When TiNb2C3 in C2/m is calculated with r2SCAN meta-GGA, the F adsorption energy (r2SCAN) is -1.115 eV.